amorphous oxide of Ga and Zn in the atomic ratio 5:1, O atom (bonded to 2 Ga and 1 Zn; 3.49 Å from the defect) at an O vacancy (charge 0; the missing O was bonded to 2 Ga and 1 Zn; nearest metals Ga at 1.2 Å, Ga at 1.6 Å, Zn at 2.5 Å, Ga at 3.1 Å and Ga at 3.3 Å) / r2SCAN meta-GGA (remark: such values missed their lab check; a learned potential made the glass) / nuclear quadrupole coupling constant C_Q of ¹⁷O: 5.59 MHz / ηQ: 0.31